PW91 run on GeN8SiSn2Zn4 (P1, No. 1), -1% biaxial strain in the (001) plane finished: mean electron mass = 0.16 electron masses
r2SCAN+rVV10 run on ZnSnF6 (zinc hexafluorostannate) (Pm, No. 6), -1.5% biaxial strain in the (100) plane finished: calculated band gap = 2.92 eV
RPBE run on AgCaLiS2 (I-4m2, No. 119) finished: calculated smallest direct gap = 1.257 eV
DFT (PBEsol) run on In2Sb2Se3Te3 (Imm2), -3% uniaxial strain along [001], other dimensions held (remark: doubtful) finished: density of states within about 0.2 eV of the Fermi level = 0.386 states/eV per atom